## Sr2MnTiO6 (#225)
r²SCAN results
calculated density: 5.46 g/cm3
cohesive energy: 5.90 eV/atom

## CsYS2 (#194)
r2SCAN+rVV10 results
calculated density: 4.15 g/cm3
cohesive energy: 5.00 eV/atom